- WSi in P4/nmm: r2SCAN vF (rms) 5.91 10⁵ m/s, a-axis plasma frequency 3.44 eV, b-axis plasma energy ħω_p 3.44 eV, plasma frequency for light polarized along c 3.39 eV
- orthorhombic Rh4SnSb in Pmn21: r2SCAN vF (rms) 2.32 10⁵ m/s, a-axis plasma frequency 2.49 eV, b-axis plasma energy ħω_p 2.42 eV, plasma frequency for light polarized along c 2.95 eV
- orthorhombic YSc2Sb in Cmcm: r2SCAN vF (rms) 1.43 10⁵ m/s, a-axis plasma frequency 1.03 eV, b-axis plasma energy ħω_p 0.88 eV, plasma frequency for light polarized along c 1.18 eV
- LaNi2Si2 in C2/c: r2SCAN vF (rms) 3.74 10⁵ m/s, intermediate-to-minimum plasma frequency ratio 1.37
- orthorhombic CaAu4Si2 in Cmmm: r2SCAN vF (rms) 8.35 10⁵ m/s, a-axis plasma frequency 6.35 eV, b-axis plasma energy ħω_p 5.67 eV, plasma frequency for light polarized along c 6.12 eV
- BaTaSe3 in P63/mmc: r2SCAN vF (rms) 4.57 10⁵ m/s, a-axis plasma frequency 1.49 eV, b-axis plasma energy ħω_p 1.49 eV, plasma frequency for light polarized along c 3.36 eV
- Pd4S in P-421c: r2SCAN vF (rms) 2.87 10⁵ m/s, a-axis plasma frequency 2.88 eV, b-axis plasma energy ħω_p 2.88 eV, plasma frequency for light polarized along c 2.07 eV
- rhombohedral Ti4Ni3 in R-3: r2SCAN vF (rms) 1.71 10⁵ m/s, a-axis plasma frequency 1.66 eV, b-axis plasma energy ħω_p 1.66 eV, plasma frequency for light polarized along c 2.72 eV
- hR24-tungsten triboride in R-3m: r2SCAN vF (rms) 6.32 10⁵ m/s, a-axis plasma frequency 3.13 eV, b-axis plasma energy ħω_p 3.13 eV, plasma frequency for light polarized along c 3.36 eV
- cubic Zr3TaC4 in Pm-3m: r2SCAN vF (rms) 7.88 10⁵ m/s, a-axis plasma frequency 5.03 eV, b-axis plasma energy ħω_p 5.03 eV, plasma frequency for light polarized along c 5.03 eV
- orthorhombic Sr2In3 in Fdd2: r2SCAN vF (rms) 4.50 10⁵ m/s, a-axis plasma frequency 3.21 eV, b-axis plasma energy ħω_p 2.31 eV, plasma frequency for light polarized along c 2.52 eV
- tetragonal Li2SrAg2 in P4/mmm: r2SCAN vF (rms) 7.68 10⁵ m/s, a-axis plasma frequency 4.69 eV, b-axis plasma energy ħω_p 4.69 eV, plasma frequency for light polarized along c 5.58 eV
- tetragonal Sr2Nb5O9 in P4/mmm: r2SCAN vF (rms) 5.72 10⁵ m/s
- orthorhombic SrNbO3 in Pnma: r2SCAN vF (rms) 6.67 10⁵ m/s, a-axis plasma frequency 4.69 eV, b-axis plasma energy ħω_p 4.76 eV, plasma frequency for light polarized along c 4.68 eV
- Fe2P-type Pt2Ge in P-62m: r2SCAN vF (rms) 7.51 10⁵ m/s, a-axis plasma frequency 3.77 eV, b-axis plasma energy ħω_p 3.77 eV, plasma frequency for light polarized along c 5.11 eV
- cubic Y3InC in Pm-3m: r2SCAN vF (rms) 2.73 10⁵ m/s, a-axis plasma frequency 0.72 eV, b-axis plasma energy ħω_p 0.72 eV, plasma frequency for light polarized along c 0.72 eV
- Heusler Pd2ZrAl in Fm-3m: r2SCAN vF (rms) 4.69 10⁵ m/s, a-axis plasma frequency 4.69 eV, b-axis plasma energy ħω_p 4.69 eV, plasma frequency for light polarized along c 4.69 eV
- β-niobium subnitride in P-31m: r2SCAN vF (rms) 4.56 10⁵ m/s, a-axis plasma frequency 3.55 eV, b-axis plasma energy ħω_p 3.55 eV, plasma frequency for light polarized along c 4.48 eV
- orthorhombic Ti2Pd3 in Cmcm: r2SCAN vF (rms) 2.84 10⁵ m/s, a-axis plasma frequency 2.68 eV, b-axis plasma energy ħω_p 3.08 eV, plasma frequency for light polarized along c 3.24 eV
- Hf2InC MAX phase in P63/mmc: r2SCAN vF (rms) 7.15 10⁵ m/s, a-axis plasma frequency 4.94 eV, b-axis plasma energy ħω_p 4.94 eV, plasma frequency for light polarized along c 2.07 eV
- cubic Sc2OsRh in Fm-3m: r2SCAN vF (rms) 7.93 10⁵ m/s, a-axis plasma frequency 6.87 eV, b-axis plasma energy ħω_p 6.87 eV, plasma frequency for light polarized along c 6.87 eV
- Zr2Se3 in C2/m: r2SCAN vF (rms) 4.90 10⁵ m/s
- cubic Zr4TcZn3 in Im-3m: r2SCAN vF (rms) 3.49 10⁵ m/s, a-axis plasma frequency 3.27 eV, b-axis plasma energy ħω_p 3.27 eV, plasma frequency for light polarized along c 3.27 eV
- YAgSi in P-62m: r2SCAN vF (rms) 3.15 10⁵ m/s, a-axis plasma frequency 0.99 eV, b-axis plasma energy ħω_p 0.99 eV, plasma frequency for light polarized along c 1.79 eV
- Ti3Ag in P4/nmm: r2SCAN vF (rms) 2.93 10⁵ m/s, a-axis plasma frequency 3.93 eV, b-axis plasma energy ħω_p 3.93 eV, plasma frequency for light polarized along c 2.83 eV
- rhombohedral Sc2InTe in R-3m: r2SCAN vF (rms) 4.61 10⁵ m/s, a-axis plasma frequency 3.45 eV, b-axis plasma energy ħω_p 3.45 eV, plasma frequency for light polarized along c 2.58 eV
- CaGaN in P4/nmm: r2SCAN vF (rms) 8.81 10⁵ m/s, a-axis plasma frequency 4.99 eV, b-axis plasma energy ħω_p 4.99 eV, plasma frequency for light polarized along c 1.94 eV
- Au2Al3 in P-3m1: r2SCAN vF (rms) 10.82 10⁵ m/s, a-axis plasma frequency 7.06 eV, b-axis plasma energy ħω_p 7.06 eV, plasma frequency for light polarized along c 6.15 eV
- tetragonal CaAg2Ge2 in I4/mmm: r2SCAN vF (rms) 9.31 10⁵ m/s, a-axis plasma frequency 4.97 eV, b-axis plasma energy ħω_p 4.97 eV, plasma frequency for light polarized along c 6.28 eV
- cubic SrVO3 in Pm-3m: r2SCAN vF (rms) 4.14 10⁵ m/s
- rhombohedral Li2Pt3Ge in R-3m: r2SCAN vF (rms) 6.46 10⁵ m/s, a-axis plasma frequency 4.10 eV, b-axis plasma energy ħω_p 4.10 eV, plasma frequency for light polarized along c 4.17 eV
- hexagonal Hf2CP in P63/mmc: r2SCAN vF (rms) 5.70 10⁵ m/s